Calculated properties

AlB2-type yttrium diboride (P6/mmm) by r2SCAN -> K_0 167 GPa